First-principles data

We ran PBEsol on Ca2ScN2 [P-3m1] and found that its net moment is 0.0 μB per atom. We ran r2SCAN+rVV10 on Y2SnC [P63/mmc] and found that its net moment is 0.0 μB per atom. We ran r2SCAN on Y4SbTe3 [Pm-3m] and found that its net moment is 0.0 μB per atom. We ran r2SCAN on Mo2ReB2 [P4/mbm] and found that its net moment is 0.0 μB per atom. When Cs2GeSe4 [C2/m] is calculated with r2SCAN+rVV10, the net moment is 0.0 μB per atom. We ran r2SCAN+rVV10 on Cs2LiNbO4 [Cmc21] and found that its net moment is 0.0 μB per atom. When BaTaNbO6 [P4mm] is calculated with r2SCAN, the net moment is 0.0 μB per atom. We ran r2SCAN+rVV10 on sodium ditungstate [Cmc21] and found that its net moment is 0.0 μB per atom. We ran r2SCAN+rVV10 on Tl2CaF4 [Pbca] and found that its net moment is 0.0 μB per atom. When GaAlSb2 [R3m] is calculated with r2SCAN+rVV10, the net moment is 0.0 μB per atom. We ran r2SCAN+rVV10 on InGe4SeI2 [P-3m1] and found that its net moment is 0.0 μB per atom. We ran r2SCAN+rVV10 on aluminum antimonate [I-4] and found that its net moment is 0.0 μB per atom. We ran PBE on CaOsBeH6 [R3m] and found that its net moment is 0.0 μB per atom. We ran r2SCAN on HfTaB4 [P6/mmm] and found that its net moment is 0.0 μB per atom. When LiCaMg3Ge3 [Pmm2] is calculated with r2SCAN, the net moment is 0.0 μB per atom. We ran r2SCAN on LiZrCoH5 [Imm2] and found that its net moment is 0.0 μB per atom.